r²SCAN+rVV10 run on Li12HgCd5S12 (space group Cmm2) finished: cell volume per atom = 19.2 Å^3/atom